the asymmetric 51.7° grain boundary (6 -8 5)/(2 0 -1) (Σ25) in fcc Rh was studied in PBEsol + Landauer transport (remark: the same calculation in r2SCAN missed its lab check), where its areal resistance equals 0.442 fΩ m², its mean reflection coefficient for electrons arriving from the (6 -8 5) grain equals 49.2 %, its mean reflection coefficient for electrons arriving from the (2 0 -1) grain equals 51.4 % and its specific Landauer conductance (per unit area) equals 1.137 ×10¹⁵ S/m².
an asymmetric tilt grain boundary in fcc Ir with tilt axis [111], θ = 8.9° and GB planes (0 1 -1)/(1 5 -6) was studied in PBEsol + spin-orbit coupling + Landauer transport (remark: the same calculation in r2SCAN missed its lab check; may not be converged), where its areal resistance equals 0.317 fΩ m², its mean reflection coefficient for electrons arriving from the (0 1 -1) grain equals 37.4 %, its mean reflection coefficient for electrons arriving from the (1 5 -6) grain equals 38.4 % and its specific Landauer conductance (per unit area) equals 1.196 ×10¹⁵ S/m².
the Σ13 (320)[001] symmetric tilt grain boundary in bcc Mo was studied in PBEsol + Landauer transport (remark: the same calculation in r2SCAN missed its lab check), where its areal resistance equals 0.644 fΩ m², its 1 − T̄ (T̄ = mean electron transmission probability) equals 44.2 % and its specific Landauer conductance (per unit area) equals 0.6867 ×10¹⁵ S/m².
the rock-salt TiN(001) / hcp Ru(0001) junction (listed from the bottom up, matched at 11:16 surface cells, strained by up to 1.5%, each crystal's close-packed rows turned from the last one's by 4°) was studied in PBEsol + Landauer transport (remark: the same calculation in r2SCAN missed its lab check on sharp joins of pure metals; an idealized interface; a lower structure may exist), where its areal resistance equals 1.03 fΩ m², its mean probability of reflection for electrons arriving from the underlying TiN equals 49.5 %, its 1 − T̄ for electrons incident from the upper Ru (T̄ = mean transmission probability) equals 66.5 % and its specific Landauer conductance (per unit area) equals 0.5646 ×10¹⁵ S/m².
Within PBEsol + Landauer transport, the (114)[1-10] symmetric tilt grain boundary in θ-CuAl2 (remark: the same calculation in r2SCAN missed its lab check on pure metals' clean boundaries; may include another fault beside the boundary) is found to have an areal resistance of 1.00 fΩ m², a 1 − T̄ (T̄ = mean electron transmission probability) of 52.5 % and a specific Landauer conductance (per unit area) of 0.5224 ×10¹⁵ S/m².
Within LAK + Landauer transport, the bcc Mo(110) / bcc W(110) junction (the lowest in energy of 3 small samples, listed from the bottom up, strained by up to 0.3%, close-packed rows parallel, with about 25% of the atoms exchanged at random between the two interfacial planes) (remark: the same calculation in r2SCAN missed its lab check on sharp joins of pure metals; the mixing is imposed, and needn't be stable) is found to have an areal resistance of 0.394 fΩ m², an average electron reflection coefficient, incident from the bottom Mo of 42.0 %, a 1 − T̄ for electrons incident from the upper W (T̄ = mean transmission probability) of 8.67 % and a specific Landauer conductance (per unit area) of 0.6426 ×10¹⁵ S/m².
Within r2SCAN + Landauer transport, the bcc W(110) / 4 atomic planes of hcp Ti(0001) / fcc Cu(111) junction (listed from the bottom up, matched at 10:9:12 surface cells, strained by up to 2.2%, each crystal's close-packed rows turned from the last one's by 0° then 29°) (remark: this method missed its lab check on sharp joins of pure metals; an idealized interface) is found to have an areal resistance of 6.00 fΩ m², an average electron reflection coefficient, incident from the bottom W of 83.1 %, a 1 − T̄ for electrons incident from the upper Cu (T̄ = mean transmission probability) of 87.3 % and a specific Landauer conductance (per unit area) of 0.1420 ×10¹⁵ S/m².
Within PBEsol + Landauer transport, the Ru2Al3 grain boundary (Os2Al3 structure type, asymmetric, 44°, planes (1 0 1)/(4 3 -5)) (remark: the same calculation in r2SCAN missed its lab check on pure metals' clean boundaries) is found to have an areal resistance of 2.27 fΩ m², a mean reflection coefficient for electrons arriving from the (1 0 1) grain of 51.8 %, a mean reflection coefficient for electrons arriving from the (4 3 -5) grain of 54.5 % and a specific Landauer conductance (per unit area) of 0.2337 ×10¹⁵ S/m².
the bcc Mo(110) / 15.5 O atoms per nm² / hcp Ru(0001) junction (listed from the bottom up, matched at 14:15 surface cells, strained by up to 1.4%, each crystal's close-packed rows turned from the last one's by 11°) was studied in LAK + Landauer transport (remark: the same calculation in r2SCAN missed its lab check on sharp joins of pure metals; an idealized interface; a lower structure may exist), where its areal resistance equals 4.97 fΩ m², its average electron reflection coefficient, incident from the bottom Mo equals 84.6 %, its 1 − T̄ for electrons incident from the upper Ru (T̄ = mean transmission probability) equals 89.6 % and its specific Landauer conductance (per unit area) equals 0.1752 ×10¹⁵ S/m².
Within PBEsol + Landauer transport, hcp ruthenium(0001) / CsCl-structured NiAl(110) (listed from the bottom up, matched at 11:6 surface cells, strained by up to 1.7%, close-packed rows parallel) (remark: the same calculation in r2SCAN missed its lab check on sharp joins of pure metals; an idealized interface) is found to have an areal resistance of 1.31 fΩ m², an average electron reflection coefficient, incident from the bottom Ru of 71.6 %, a R̄ (incident from the upper NiAl) of 54.1 % and a specific Landauer conductance (per unit area) of 0.4780 ×10¹⁵ S/m².
Within LAK + Landauer transport, the (331) twin interface in C54-phase TiSi2 (with a the shortest axis and c the longest) (remark: the same calculation in r2SCAN missed its lab check on pure metals' clean boundaries) is found to have an areal resistance of 1.86 fΩ m², a 1 − T̄ (T̄ = mean electron transmission probability) of 55.0 % and a specific Landauer conductance (per unit area) of 0.2952 ×10¹⁵ S/m².
fcc iridium(111) electrodes sandwiching roughly 10 Å of melt-quenched Ta2N (the lowest in energy of 3 small samples, listed from the bottom up, close-packed rows parallel, the two leads twinned) was studied in LAK + Landauer transport (remark: the same calculation in r2SCAN missed its lab check on sharp joins of pure metals; a learned potential made the glass), where its areal resistance equals 3.74 fΩ m², its 1 − T̄ (T̄ = mean electron transmission probability) equals 87.5 % and its specific Landauer conductance (per unit area) equals 0.2336 ×10¹⁵ S/m².
the Σ13 (431)[-111] symmetric tilt grain boundary in fluorite CoSi2 was studied in r2SCAN + Landauer transport (remark: this method missed its lab check on pure metals' clean boundaries), where its areal resistance equals 2.07 fΩ m², its 1 − T̄ (T̄ = mean electron transmission probability) equals 62.5 % and its specific Landauer conductance (per unit area) equals 0.3016 ×10¹⁵ S/m².
the fcc Ir(111) / 7 atomic planes of N-terminated WC-type TaN(0001) / fcc Ir(111) junction (listed from the bottom up, matched at 16:13:16 surface cells, strained by up to 1.8%, each crystal's close-packed rows turned from the last one's by 14° then 14°, the two leads twinned) was studied in PBEsol + Landauer transport (remark: the same calculation in r2SCAN missed its lab check on sharp joins of pure metals; an idealized interface), where its areal resistance equals 10.8 fΩ m², its 1 − T̄ (T̄ = mean electron transmission probability) equals 95.4 % and its specific Landauer conductance (per unit area) equals 0.08820 ×10¹⁵ S/m².
the Σ7 (321)[-111] symmetric tilt grain boundary in bcc Nb was studied in LAK + Landauer transport (remark: the same calculation in r2SCAN missed its lab check), where its areal resistance equals 0.662 fΩ m², its 1 − T̄ (T̄ = mean electron transmission probability) equals 55.1 % and its specific Landauer conductance (per unit area) equals 0.8323 ×10¹⁵ S/m².
the Σ7 (41-50)[0001] symmetric tilt grain boundary in hcp Ru was studied in PBEsol + Landauer transport (remark: the same calculation in r2SCAN missed its lab check), where its areal resistance equals 0.780 fΩ m², its 1 − T̄ (T̄ = mean electron transmission probability) equals 52.8 % and its specific Landauer conductance (per unit area) equals 0.6772 ×10¹⁵ S/m².
Within LAK + Landauer transport, the bcc W(110) / 4 atomic planes of bcc Ta(110) / hcp Ru(0001) junction (listed from the bottom up, matched at 5:5:6 surface cells, strained by up to 2.7%, each crystal's close-packed rows turned from the last one's by 0° then 19°) (remark: the same calculation in r2SCAN missed its lab check on sharp joins of pure metals; an idealized interface) is found to have an areal resistance of 2.41 fΩ m², an average electron reflection coefficient, incident from the bottom W of 56.9 %, a 1 − T̄ for electrons incident from the upper Ru (T̄ = mean transmission probability) of 83.0 % and a specific Landauer conductance (per unit area) of 0.2908 ×10¹⁵ S/m².
Within PBEsol + Landauer transport, the Σ33 (441)[1-10] symmetric tilt grain boundary in CsCl-type RuAl (remark: the same calculation in r2SCAN missed its lab check on pure metals' clean boundaries) is found to have an areal resistance of 0.776 fΩ m², a 1 − T̄ (T̄ = mean electron transmission probability) of 51.5 % and a specific Landauer conductance (per unit area) of 0.6644 ×10¹⁵ S/m².
the C40 TaSi2(0001) / 7 atomic planes of Ta-terminated rock-salt TaN(111) / C40 TaSi2(0001) junction (listed from the bottom up, matched at 3:7:3 surface cells, strained by up to 0.4%, each crystal's close-packed rows turned from the last one's by 17° then 17°) was studied in PBEsol + spin-orbit coupling + Landauer transport (remark: the same calculation in r2SCAN missed its lab check on sharp joins of pure metals; an idealized interface), where its areal resistance equals 4.79 fΩ m², its 1 − T̄ (T̄ = mean electron transmission probability) equals 61.9 % and its specific Landauer conductance (per unit area) equals 0.1293 ×10¹⁵ S/m².
Within LAK + Landauer transport, the Σ13 (431)[-111] symmetric tilt grain boundary in CsCl-type IrAl (remark: the same calculation in r2SCAN missed its lab check on pure metals' clean boundaries; may not be converged) is found to have an areal resistance of 10.2 fΩ m², a 1 − T̄ (T̄ = mean electron transmission probability) of 74.3 % and a specific Landauer conductance (per unit area) of 0.07266 ×10¹⁵ S/m².
the Σ43 (761)[-111] symmetric tilt grain boundary in fcc Al was studied in PBEsol + Landauer transport (remark: the same calculation in r2SCAN missed its lab check), where its areal resistance equals 0.243 fΩ m², its 1 − T̄ (T̄ = mean electron transmission probability) equals 26.1 % and its specific Landauer conductance (per unit area) equals 1.075 ×10¹⁵ S/m².
the fcc Rh(111) / about 10 Å of melt-quenched TiN / fcc Rh(111) junction (the lowest in energy of 3 small samples, listed from the bottom up, close-packed rows parallel, the two leads twinned) was studied in PBEsol + Landauer transport (remark: the same calculation in r2SCAN missed its lab check on sharp joins of pure metals; a learned potential made the glass; the film is partly ordered), where its areal resistance equals 4.74 fΩ m², its 1 − T̄ (T̄ = mean electron transmission probability) equals 91.2 % and its specific Landauer conductance (per unit area) equals 0.1924 ×10¹⁵ S/m².
Within PBEsol + Landauer transport, the N-terminated rock-salt TaN(111) / MnP-type NiSi(010) junction (listed from the bottom up, matched at 10:3 surface cells, strained by up to 1.7%, each crystal's close-packed rows turned from the last one's by 7°) (remark: the same calculation in r2SCAN missed its lab check on sharp joins of pure metals; an idealized interface; may not be converged) is found to have an areal resistance of 2.97 fΩ m², a mean probability of reflection for electrons arriving from the underlying TaN of 85.7 %, a R̄ (incident from the upper NiSi) of 56.9 % and a specific Landauer conductance (per unit area) of 0.2404 ×10¹⁵ S/m².
the Σ39 (752)[-111] symmetric tilt grain boundary in bcc Ta was studied in r2SCAN + Landauer transport (remark: this method missed its lab check), where its areal resistance equals 0.747 fΩ m², its 1 − T̄ (T̄ = mean electron transmission probability) equals 56.2 % and its specific Landauer conductance (per unit area) equals 0.7533 ×10¹⁵ S/m².
the asymmetric 48.9° grain boundary (1 -4 0)/(-10 -2 7) (Σ51) in CsCl-type NiAl was studied in LAK + Landauer transport (remark: the same calculation in r2SCAN missed its lab check on pure metals' clean boundaries; a form of nearly equal energy has another resistance), where its areal resistance equals 0.842 fΩ m², its mean reflection coefficient for electrons arriving from the (1 -4 0) grain equals 44.8 %, its mean reflection coefficient for electrons arriving from the (-10 -2 7) grain equals 47.1 % and its specific Landauer conductance (per unit area) equals 0.5458 ×10¹⁵ S/m².
Within r2SCAN + Landauer transport, the Σ7 (321)[-111] symmetric tilt grain boundary in rock-salt TaC (remark: this method missed its lab check on pure metals' clean boundaries; may not be converged) is found to have an areal resistance of 1.45 fΩ m², a 1 − T̄ (T̄ = mean electron transmission probability) of 61.4 % and a specific Landauer conductance (per unit area) of 0.4252 ×10¹⁵ S/m².
the Σ17(223) coincidence site lattice boundary between fcc silver grains tilted symmetrically about [1-10] was studied in LAK + Landauer transport (remark: the same calculation in r2SCAN missed its lab check; a lower structure may exist), where its areal resistance equals 0.154 fΩ m², its 1 − T̄ (T̄ = mean electron transmission probability) equals 11.7 % and its specific Landauer conductance (per unit area) equals 0.7651 ×10¹⁵ S/m².
Within LAK + Landauer transport, the Σ3 (22-1)/(001)[1-10] asymmetric tilt grain boundary in rock-salt TiN (remark: the same calculation in r2SCAN missed its lab check on pure metals' clean boundaries) is found to have an areal resistance of 1.57 fΩ m², a mean reflection coefficient for electrons arriving from the (22-1) grain of 67.9 %, a mean reflection coefficient for electrons arriving from the (001) grain of 63.0 % and a specific Landauer conductance (per unit area) of 0.4182 ×10¹⁵ S/m².
the asymmetric 44.4° grain boundary (1 -11 5)/(-1 -1 1) (Σ21) in fcc Cu was studied in PBEsol + Landauer transport (remark: the same calculation in r2SCAN missed its lab check), where its areal resistance equals 0.205 fΩ m², its mean reflection coefficient for electrons arriving from the (1 -11 5) grain equals 20.4 %, its mean reflection coefficient for electrons arriving from the (-1 -1 1) grain equals 17.4 % and its specific Landauer conductance (per unit area) equals 0.9199 ×10¹⁵ S/m².
the CsCl-type RuSi(110) / O (3.3 atoms/nm²) / CsCl-type RuSi(110) stack (listed from the bottom up, close-packed rows parallel) was studied in LAK + Landauer transport (remark: the same calculation in r2SCAN missed its lab check on sharp joins of pure metals; an idealized interface; a lower structure may exist), where its areal resistance equals 3.32 fΩ m², its 1 − T̄ (T̄ = mean electron transmission probability) equals 58.9 % and its specific Landauer conductance (per unit area) equals 0.1777 ×10¹⁵ S/m².
the fcc Cu(111) / Pmmn Cu3Al(100) junction (listed from the bottom up, matched at 4:1 surface cells, strained by up to 1.1%, close-packed rows parallel) was studied in r2SCAN + Landauer transport (remark: this method missed its lab check on sharp joins of pure metals; an idealized interface), where its areal resistance equals 0.268 fΩ m², its average electron reflection coefficient, incident from the bottom Cu equals 23.9 %, its R̄ (incident from the upper Cu3Al) equals 21.1 % and its specific Landauer conductance (per unit area) equals 0.8409 ×10¹⁵ S/m².
Within PBEsol + Landauer transport, the bcc Mo(110) / fcc Rh(111) junction (listed from the bottom up, matched at 9:11 surface cells, strained by up to 2.2%, each crystal's close-packed rows turned from the last one's by 5°) (remark: the same calculation in r2SCAN missed its lab check; an idealized interface) is found to have an areal resistance of 0.886 fΩ m², an average electron reflection coefficient, incident from the bottom Mo of 44.2 %, a 1 − T̄ for electrons incident from the upper Rh (T̄ = mean transmission probability) of 71.3 % and a specific Landauer conductance (per unit area) of 0.6515 ×10¹⁵ S/m².